Simulation summary

- CdZnO2 (space group Cm), -1.5% biaxial strain in the (001) plane: r²SCAN largest O–ligand distance in the first coordination shell 2.230 Å, strain perpendicular to the (001) plane 1.926 %
- ordered Mg$_{0.4}$Zn$_{0.6}$O (space group #44), +1% uniaxial deformation along [100]: PBEsol largest O–ligand distance in the first coordination shell 1.986 Å, mean transverse normal strain -0.368 %
- Cu2NiO4 (space group Imma), -1% biaxial strain in the (001) plane: PBE largest O–ligand distance in the first coordination shell 1.984 Å, strain perpendicular to the (001) plane 1.431 %
- ordered Mg$_{0.125}$Zn$_{0.875}$O (space group #6), ε$_{biax}$ = -1.6% in the (010) plane: PBE largest O–ligand distance in the first coordination shell 2.007 Å, strain perpendicular to the (010) plane 1.740 %